compound  space group  case  theory  formation energy of a 5 nm particle, from slabs that a learned potential relaxed and DFT didn't [eV per atom]
Cr₂Te₄O₁₁  P2₁/c, no. 14  -  r2SCAN+U, with faces that a learned potential relaxed and DFT didn't  -1.410
Pd₂CeLiAs₂  P3̄m1, no. 164  face: (0 0 1)  r2SCAN, with faces that a learned potential relaxed and DFT didn't  -0.824
Mg₃Li₂Si₂  R3m, no. 160  -  r2SCAN+rVV10, with faces that a learned potential relaxed and DFT didn't  -0.121
YLa₅S₈  I4̄, no. 82  -  r2SCAN+rVV10, with faces that a learned potential relaxed and DFT didn't  -2.304
Cr2F5  C2/c  -  r2SCAN+U, with faces that a learned potential relaxed and DFT didn't  -2.805
AlNi₃O₆  P2₁/m, no. 11  -  r2SCAN, with faces that a learned potential relaxed and DFT didn't  -1.446
WVZr  Imma, no. 74  -  r2SCAN+rVV10, with faces that a learned potential relaxed and DFT didn't  0.327
Ti5Si3  P63/mcm  -  r2SCAN, with faces that a learned potential relaxed and DFT didn't  -0.511
Fe₃P  I4̄, no. 82  -  r2SCAN, with faces that a learned potential relaxed and DFT didn't  -0.072
hexagonal InGdO₃  -  face: (1 1 10)  r2SCAN, with faces that a learned potential relaxed and DFT didn't  -2.631
Sn₅Li₁₃  P3̄m1, no. 164  -  r2SCAN+rVV10, with faces that a learned potential relaxed and DFT didn't  -0.344
Ni₈La₁₅O₃₂  Cm, no. 8  -  r2SCAN, with faces that a learned potential relaxed and DFT didn't  -2.745